Compound; Symmetry; Method; Remark; Result
Ca5In4Sb5; P4nc; r²SCAN+rVV10; -; "plasma energy ħω_p 1.41 eV; √⟨v_F²⟩ 1.85 ×10⁵ m/s; resistivity–mean free path product (ρλ) 50.5 ×10⁻¹⁶ Ω m²; minimum plasma energy ħω_p 1.32 eV; largest principal plasma frequency 1.58 eV; resistivity × MFP along the best axis 46.0 ×10⁻¹⁶ Ω m²"
KCu4Se3; P4/mmm; r²SCAN; -; "ε2 at 0.5 eV excluding the intraband (Drude) term 16; ε2 at 0.75 eV excluding the intraband (Drude) term 3.6; ε2 at 1 eV excluding the intraband (Drude) term 2.3; ε2 at 1.25 eV excluding the intraband (Drude) term 1.7; ε2 at 1.5 eV excluding the intraband (Drude) term 1.2; ε2 at 2 eV excluding the intraband (Drude) term 1.9"
Li4MnWO6; C2; r²SCAN+U; -; calculated Eg 1.9 eV
Sc2HfS5; Cmcm; HSE; -; calculated Eg 2.4 eV
Y2Mn4Cu3C3; C2/c; r²SCAN; -; "principal EFG component Vzz at the Y site 5.41 ×10²¹ V/m²; Y quadrupolar asymmetry parameter ηQ 0.56"
RbKFeCl4; P21; r²SCAN+U+rVV10; -; "energy above the convex hull 35 meV per atom; theoretical density 2.59 g/cm³"
sodium hexasulfide; P21/c; r²SCAN; -; electron band mass 0.75 m_e
C30H16Cl2CuN4O4; P-1; r²SCAN+rVV10; -; magnetic moment per atom 0.0 μB per atom
C16H28Cl6MnN4; P-1; r²SCAN+rVV10; -; "C11 34.0 GPa; C12 13.2 GPa; C13 19.8 GPa; C22 27.8 GPa; C23 15.3 GPa; C33 39.3 GPa"
Cs6OS2; P21/c; r²SCAN+rVV10; -; electron band mass 0.47 m_e
YbRhO3; Cmcm; r²SCAN; -; calculated Eg 0.0 eV
Rh4In3Sn; I4/mmm; r²SCAN; metallic, and in good metals electrons carry most of the heat; "Pugh's ratio B/G 2.72; speed of longitudinal sound waves 4.80 km/s; transverse speed of sound 2.39 km/s; average elastic wave velocity vm 2.68 km/s; Debye temperature θD 313 K; glass limit of κ_lat 0.82 W/m-K"